formula  space group  theory  mean atomic volume [Å³/atom]
CsCl-type BeTi  -  DFT-PBEsol  12.3
AlGa$_{3}$N$_{3}$P  Cm  PET-MAD-S 1.6 (machine-learned potential)  13.1